First-principles data

Crystal  Space group  Theory  E$_{form}$ [eV atom⁻¹]
titanium beryllium germanide (TiBeGe)  P6$_3$/mmc  r²SCAN  -0.46
Li$_2$NbSe$_2$Br  P6$_3$/mmc  HSE06+D3  -1.43
lutetium iron nickel boride (LuFeNi$_2$B$_2$)  Cmmm  r²SCAN  -0.44
ScReB4  Cmmm  r²SCAN  -0.62